Simulation summary

| Crystal | Space group | System | Theory | Remark | Result |
|---|---|---|---|---|---|
| Sc3Cu7Zn2 | C2/m | - | DFT (PBEsol) | - | near-Fermi-level density of states (DOS, window half-width ≈ 0.4 eV) 0.669 states/eV per atom |
| PtS2Se2Ta | Cm | two-dimensional (2D) nanosheet, 1L | HSE06+D3(BJ) | doubtful: it includes the strain energy of another functional's geometry | enthalpy of formation -0.5 eV atom⁻¹ |
| Ca4N4Ti | P-1 | arsenic substituting for nitrogen (As_N) (site 2 of 4), on 1 of 16 sublattice sites | B1WC | - | calculated largest spacing between adjacent energy levels near the Fermi level 2.252 eV; calculated ε(lowest unoccupied) − ε(highest occupied) 2.252 eV |
| Be2CdS2Se | Cc | - | MS2 | doubtful: it includes the strain energy of another functional's geometry | enthalpy of formation -0.9 eV atom⁻¹ |
| Mo2Nb2S3Se5 | Cm | two-dimensional (2D) nanosheet, 1L | DFT-LDA | doubtful | electron affinity χ 5.9 eV |
| CrRh8 | I4/mmm | - | PET-OMat-S (machine-learned potential) | - | compression modulus 230 GPa |
| Sn2Te3 | R-3m | two-dimensional (2D) nanosheet, 3-layer | MS1 | - | workfunction 4.8 eV |
| Br5Fr4Rb(010) slab | Immm | 14.5 Å thick film | sX-LDA | - | electron affinity χ 1.9 eV |
| Be4P3Rb | C2/m | - | r2SCAN meta-GGA | - | cell volume per atom 16 Å³ per atom |
| AlRu4Ti3 | - | (100)-oriented film, ~9 Å slab cut parallel to {110} of the cubic parent structure, with Ir occupying the outermost Al sites | DFT (PBEsol) | - | near-Fermi-level density of states (DOS, window half-width ≈ 0.2 eV) 0.894 states/eV per atom |
| As4In5Sb(100) slab | Imm2 | 4.4 Å thick film | HSE06 hybrid DFT | - | calculated direct gap Eg,dir 2.087 eV |
| CoO3Te | Pnma | - | HSE06 hybrid DFT | not the ground state | lattice parameter along the a axis 6.017 Å; b 7.524 Å; lattice constant c 5.352 Å; crystallographic density Dx 6.430 g/cm3; mean nearest-neighbour distance 1.942 Å; shortest interatomic distance 1.896 Å |
| Fe4Si2Zr(100) slab | P42/mnm | 3.4 Å thick film | HSE06 hybrid DFT | doubtful: it includes the strain energy of another functional's geometry | E_surf 2.2 J/m2 |
| δ′-Ti2N | I41/amd | Sr substituting for Ti, 1 in 20 | r2SCAN meta-GGA | - | lattice parameter along the a axis 4.183 Å; lattice constant c 8.962 Å; average nearest-neighbor distance at the 3-coordinate dopant site 2.386 Å; volume change per atom 3.929 % |
| CaCu3(11-20) slab | R-3m | 6.2 Å thick film | r2SCAN meta-GGA | - | E_surf 1.2 J/m2 |
| AgAu4Mn(110) slab | P4/mmm | 9.5 Å thick film | r2SCAN meta-GGA | not the ground state | workfunction 4.8 eV |